First-principles data

Calculations on cubic Sc3GeC (Pm-3m, cubic) with DFT (r2SCAN) yield a ratio of absorption cross-section to particle volume for a small sphere suspended in water at wavelengths of 400 to 700 nm of 13 μm²/μm³ and a ratio of absorption cross-section to particle volume for a small sphere suspended in water at wavelengths of 700 to 1350 nm of 3.8 μm²/μm³.

Calculations on tetragonal La6InSn (P4/mmm, tetragonal) with DFT (r2SCAN) yield a ratio of absorption cross-section to particle volume for a small sphere suspended in water at wavelengths of 400 to 700 nm of 18 μm²/μm³ and a ratio of absorption cross-section to particle volume for a small sphere suspended in water at wavelengths of 700 to 1350 nm of 3.9 μm²/μm³.

With DFT (r2SCAN), we obtain for tetragonal Mg4PtAu3 (P4/mmm, tetragonal) a ratio of absorption cross-section to particle volume for a small sphere suspended in water at wavelengths of 400 to 700 nm of 12 μm²/μm³ and a ratio of absorption cross-section to particle volume for a small sphere suspended in water at wavelengths of 700 to 1350 nm of 2.1 μm²/μm³.

Calculations on tetragonal Mg6AuZn (I4/mmm, tetragonal) with DFT (r2SCAN) yield a ratio of absorption cross-section to particle volume for a small sphere suspended in water at wavelengths of 400 to 700 nm of 6.4 μm²/μm³ and a ratio of absorption cross-section to particle volume for a small sphere suspended in water at wavelengths of 700 to 1350 nm of 1.5 μm²/μm³.

Calculations on Y6InGe2Se3 (C2/m) with r2SCAN+rVV10 yield a ratio of absorption cross-section to particle volume for a small sphere suspended in water at wavelengths of 400 to 700 nm of 19 μm²/μm³ and a ratio of absorption cross-section to particle volume for a small sphere suspended in water at wavelengths of 700 to 1350 nm of 8.8 μm²/μm³.

Calculations on hexagonal Y3RhIn3Sn2 (P-62m, hexagonal) with DFT (r2SCAN) yield a ratio of absorption cross-section to particle volume for a small sphere suspended in water at wavelengths of 400 to 700 nm of 11 μm²/μm³ and a ratio of absorption cross-section to particle volume for a small sphere suspended in water at wavelengths of 700 to 1350 nm of 3.5 μm²/μm³.

With DFT (r2SCAN), we obtain for orthorhombic SrRh2Al3 (Cmcm, orthorhombic) a ratio of absorption cross-section to particle volume for a small sphere suspended in water at wavelengths of 400 to 700 nm of 26 μm²/μm³ and a ratio of absorption cross-section to particle volume for a small sphere suspended in water at wavelengths of 700 to 1350 nm of 6.7 μm²/μm³.

With DFT (r2SCAN), we obtain for tetragonal Y5BS4 (I4/m, tetragonal) a ratio of absorption cross-section to particle volume for a small sphere suspended in water at wavelengths of 400 to 700 nm of 24 μm²/μm³ and a ratio of absorption cross-section to particle volume for a small sphere suspended in water at wavelengths of 700 to 1350 nm of 16 μm²/μm³.

Calculations on monoclinic Zr6P2O (C2/m, monoclinic) with DFT (r2SCAN) yield a ratio of absorption cross-section to particle volume for a small sphere suspended in water at wavelengths of 400 to 700 nm of 15 μm²/μm³ and a ratio of absorption cross-section to particle volume for a small sphere suspended in water at wavelengths of 700 to 1350 nm of 5.0 μm²/μm³.

Calculations on cubic KSrPd4 (F-43m, cubic) with DFT (r2SCAN) yield a ratio of absorption cross-section to particle volume for a small sphere suspended in water at wavelengths of 400 to 700 nm of 22 μm²/μm³ and a ratio of absorption cross-section to particle volume for a small sphere suspended in water at wavelengths of 700 to 1350 nm of 4.8 μm²/μm³.

With DFT (r2SCAN), we obtain for cubic Pd7Cu (Fm-3m, cubic) a ratio of absorption cross-section to particle volume for a small sphere suspended in water at wavelengths of 400 to 700 nm of 16 μm²/μm³ and a ratio of absorption cross-section to particle volume for a small sphere suspended in water at wavelengths of 700 to 1350 nm of 3.0 μm²/μm³.

Calculations on Au8Ga2Ge (C2/m) with DFT (r2SCAN) yield a ratio of absorption cross-section to particle volume for a small sphere suspended in water at wavelengths of 400 to 700 nm of 15 μm²/μm³ and a ratio of absorption cross-section to particle volume for a small sphere suspended in water at wavelengths of 700 to 1350 nm of 2.4 μm²/μm³.

Calculations on orthorhombic YMgAl3 (Cmcm, orthorhombic) with DFT (r2SCAN) yield a ratio of absorption cross-section to particle volume for a small sphere suspended in water at wavelengths of 400 to 700 nm of 9.6 μm²/μm³ and a ratio of absorption cross-section to particle volume for a small sphere suspended in water at wavelengths of 700 to 1350 nm of 4.2 μm²/μm³.

Calculations on orthorhombic NbPdP (Pnma, orthorhombic) with DFT (r2SCAN) yield a ratio of absorption cross-section to particle volume for a small sphere suspended in water at wavelengths of 400 to 700 nm of 13 μm²/μm³ and a ratio of absorption cross-section to particle volume for a small sphere suspended in water at wavelengths of 700 to 1350 nm of 5.2 μm²/μm³.

With DFT (r2SCAN), we obtain for cubic Ta6RhSb (Pm-3, cubic) a ratio of absorption cross-section to particle volume for a small sphere suspended in water at wavelengths of 400 to 700 nm of 11 μm²/μm³ and a ratio of absorption cross-section to particle volume for a small sphere suspended in water at wavelengths of 700 to 1350 nm of 3.0 μm²/μm³.

With DFT (r2SCAN), we obtain for tetragonal La2RhAl7 (P-4m2, tetragonal) a ratio of absorption cross-section to particle volume for a small sphere suspended in water at wavelengths of 400 to 700 nm of 15 μm²/μm³ and a ratio of absorption cross-section to particle volume for a small sphere suspended in water at wavelengths of 700 to 1350 nm of 3.5 μm²/μm³.

Calculations on tetragonal Pd4Ag3Bi (I4/mmm, tetragonal) with DFT (r2SCAN) yield a ratio of absorption cross-section to particle volume for a small sphere suspended in water at wavelengths of 400 to 700 nm of 21 μm²/μm³ and a ratio of absorption cross-section to particle volume for a small sphere suspended in water at wavelengths of 700 to 1350 nm of 5.0 μm²/μm³.

With DFT (r2SCAN), we obtain for hexagonal Pd6Ge2Si (P-62m, hexagonal) a ratio of absorption cross-section to particle volume for a small sphere suspended in water at wavelengths of 400 to 700 nm of 14 μm²/μm³ and a ratio of absorption cross-section to particle volume for a small sphere suspended in water at wavelengths of 700 to 1350 nm of 6.0 μm²/μm³.

Calculations on Ca3Zn3Al8 (Immm) with DFT (r2SCAN) yield a ratio of absorption cross-section to particle volume for a small sphere suspended in water at wavelengths of 400 to 700 nm of 10 μm²/μm³ and a ratio of absorption cross-section to particle volume for a small sphere suspended in water at wavelengths of 700 to 1350 nm of 4.4 μm²/μm³.

With r2SCAN+rVV10, we obtain for rhombohedral titanium(IV) selenide (R-3m, rhombohedral) a ratio of absorption cross-section to particle volume for a small sphere suspended in water at wavelengths of 400 to 700 nm of 16 μm²/μm³ and a ratio of absorption cross-section to particle volume for a small sphere suspended in water at wavelengths of 700 to 1350 nm of 3.9 μm²/μm³.

Calculations on Co2Te3Se (C2/m) with r2SCAN+rVV10 yield a ratio of absorption cross-section to particle volume for a small sphere suspended in water at wavelengths of 400 to 700 nm of 18 μm²/μm³ and a ratio of absorption cross-section to particle volume for a small sphere suspended in water at wavelengths of 700 to 1350 nm of 6.5 μm²/μm³.

With DFT (r2SCAN), we obtain for monoclinic MgAg2Au2 (C2/m, monoclinic) a ratio of absorption cross-section to particle volume for a small sphere suspended in water at wavelengths of 400 to 700 nm of 31 μm²/μm³ and a ratio of absorption cross-section to particle volume for a small sphere suspended in water at wavelengths of 700 to 1350 nm of 1.7 μm²/μm³.

Calculations on orthorhombic MgGa2 (Cmmm, orthorhombic) with DFT (r2SCAN) yield a ratio of absorption cross-section to particle volume for a small sphere suspended in water at wavelengths of 400 to 700 nm of 4.7 μm²/μm³ and a ratio of absorption cross-section to particle volume for a small sphere suspended in water at wavelengths of 700 to 1350 nm of 1.2 μm²/μm³.

With DFT (r2SCAN), we obtain for ZrCo2Ga5 (I4/mmm) a ratio of absorption cross-section to particle volume for a small sphere suspended in water at wavelengths of 400 to 700 nm of 11 μm²/μm³ and a ratio of absorption cross-section to particle volume for a small sphere suspended in water at wavelengths of 700 to 1350 nm of 5.2 μm²/μm³.